Computed values

Crystal & Space group & Case & Theory & d$_{min}$(Cr–P), q = +1 [Å] & off-center distance of the Cr dopant, charge state +1 [Å] & d$_{min}$(Cr–P), q = 0 [Å] & off-center distance of the Cr dopant, charge state 0 [Å] & d$_{min}$(Cr–P), q = -1 [Å] & off-center distance of the Cr dopant, charge state -1 [Å] \\
\hline
ordered In$_{0.25}$Al$_{0.75}$P & P-43m, #215 & Cr dopant on an Al site, an ordered alloy & r²SCAN & 2.33 & 0.01 & 2.38 & 0.02 & 2.42 & 0.01 \\
ordered Ga$_{0.25}$Al$_{0.75}$P & P-43m, #215 & Cr dopant on a Ga site, an ordered alloy & DD-RSH-CAM & 2.37 & 0.02 & 2.40 & 0.12 & 2.46 & 0.01 \\